Computed values

orthorhombic scandium indium nitride ScInN₂ in Pmn2₁, #31, O on the N site (next to 1 In and 3 Sc), substitution level 1/16
functional: SevenNet-0 (machine-learned potential)
substitution energy: -3.40 eV